## BN in P-6m2
GFN1-xTB (tight binding) results
shear modulus (Hill average): 78.57 GPa
Young's modulus (Hill average): 195.0 GPa
energy relative to the R3m structure: 0.02 meV/atom
Poisson's ratio (Hill average): 0.241
lab value: BN (cubic, F-43m): shear modulus 405 GPa (polycrystal, 298 K, binderless sintered, grain size 2-12 um), Poisson's ratio 0.121 (298 K, isotropic aggregate average from single-crystal elastic constants); BN (phase not stated): Young's modulus 83 GPa (ceramic, hot-pressed, 5% porosity)

## orthorhombic HfCrW in Imma
SevenNet-0 (machine-learned potential) results
shear modulus (Hill average): 45.27 GPa
Young's modulus (Hill average): 126.4 GPa